Simulation summary

Within r2SCAN, Al4AuPtSr2 [Amm2, No. 38] is found to have a bulk modulus B of 61 GPa.
SrLa2Sn9 [P4/mmm] was studied in r2SCAN, where its bulk modulus B equals 55 GPa.
Within r2SCAN, Ga2CuCa [Cmcm, No. 63] is found to have a bulk modulus B of 56 GPa.
Rb2Fe(SO4)2·6H2O [P2_1/c, No. 14] was studied in r2SCAN+U, where its bulk modulus B equals 26 GPa.
Within r2SCAN, ZnPdEr [P-62m, No. 189] is found to have a bulk modulus B of 101 GPa.
Within r2SCAN, Zr5O2 [C2/c, No. 15] is found to have a bulk modulus B of 151 GPa.
Within r2SCAN, Mn6CaGe6 [P6/mmm, No. 191] is found to have a bulk modulus B of 123 GPa.
Pt4InBi12 [Im-3] was studied in r2SCAN+rVV10, where its bulk modulus B equals 78 GPa.